Simulation summary

Sr3In7Ga2 [Cmmm]; r2SCAN; real part ε_1 of the complex permittivity for 633 nm light: -6.1; imaginary relative permittivity (2nk) at 633 nm: 25
Y5In2Ga [Pbam]; r2SCAN; real part ε_1 of the complex permittivity for 633 nm light: -3.9; imaginary relative permittivity (2nk) at 633 nm: 16
AgAuTe2 [P4/mmm]; r2SCAN; real part ε_1 of the complex permittivity for 633 nm light: -3.6; imaginary relative permittivity (2nk) at 633 nm: 4.0
NbPtZn [P63/mmc]; r2SCAN; real part ε_1 of the complex permittivity for 633 nm light: -8.6; imaginary relative permittivity (2nk) at 633 nm: 36